Calculated properties

## tetragonal Sc3CoIn2 (P4/mmm), (110)-plane biaxial strain: -2.4%
r²SCAN results
spin polarisation near the Fermi level: 6.89 %
largest spin moment on one atom: 1.542 μB
mean in-plane stress, positive in tension: -4.548 GPa

## tetragonal Co4SiGe (P4/mmm)
r²SCAN results
remark: doubtful
spin polarisation near the Fermi level: -68.04 %
largest spin moment on one atom: 0.772 μB
energy of mixing from Co2Si and Co2Ge in the Fm-3m structure: -7.244 meV/atom

## monoclinic Ag3PdNi (P2/m), at p = 8 GPa
PBEsol results
remark: doubtful
spin polarisation near the Fermi level: -9.26 %
largest spin moment on one atom: 0.113 μB

## tetragonal GdSnC (P4/nmm)
r²SCAN results
remark: doubtful
spin polarisation near the Fermi level: 7.71 %

## hexagonal LaCoZn (P-6m2), cell parameters taken from LaIrZn
r²SCAN results
spin polarisation near the Fermi level: -35.59 %
largest spin moment on one atom: 1.612 μB

## rhombohedral W2Co3Cu (R-3m), cell parameters taken from Nb2Co3Cu
HSEsol results
spin polarisation near the Fermi level: -35.36 %
largest spin moment on one atom: 2.217 μB

## cubic K2HfRuO6 (Fm-3m)
TPSS results
spin polarisation near the Fermi level: 44.94 %
largest spin moment on one atom: 0.767 μB

## tetragonal MnRh2Al3 (P4/mmm), (110)-plane biaxial strain: +3%
HSE06 results
remark: doubtful: the cells may be in different spin or electronic states, so their differences needn't come from the stated change
spin polarisation near the Fermi level: -29.96 %
largest spin moment on one atom: 4.057 μB
energy relative to the unstrained cell: 12.46 meV/atom
mean in-plane stress, positive in tension: 4.360 GPa

## cubic Ba2IrNiO6 (Fm-3m), (001)-plane biaxial strain: +3%
PBEsol results
spin polarisation near the Fermi level: 28.47 %
largest spin moment on one atom: 1.635 μB

## Nb4Rh4Bi3Sb (P-43m)
PBEsol results
spin polarisation near the Fermi level: 29.16 %

## copper molybdate-III (P-1), (010)-plane biaxial strain: -1.5%
PBEsol results
remark: not the ground state
spin polarisation near the Fermi level: -15.81 %
largest spin moment on one atom: 0.516 μB
energy relative to the unstrained cell: 3.100 meV/atom
mean in-plane stress, positive in tension: -2.923 GPa

## tetragonal ErFe2Si2 (I4/mmm)
HSE06 results
spin polarisation near the Fermi level: 1.80 %
largest spin moment on one atom: 2.990 μB

## rhombohedral BaIr (R-3m), at p = 2 GPa
HSE06 results
remark: doubtful
spin polarisation near the Fermi level: -19.61 %

## cubic titanium nitride (Pm-3m)
r²SCAN results
spin polarisation near the Fermi level: -21.57 %
largest spin moment on one atom: 0.370 μB
Drude plasma energy (mean over directions): 3.244 eV
resistivity times mean free path, ρλ (mean over directions): 16.13 10⁻¹⁶ Ω m²
lab value: TiN (Fm-3m): plasma energy 7 eV

## VNi2Pd (P4/mmm)
r²SCAN results
spin polarisation near the Fermi level: 80.33 %
highest zone-centre vibration of the computed cell: 268.1 cm⁻¹
largest spin moment on one atom: 1.386 μB

## tetragonal CePdGa6 (P4/mmm)
optPBE-vdW results
spin polarisation near the Fermi level: 63.31 %
largest spin moment on one atom: 0.750 μB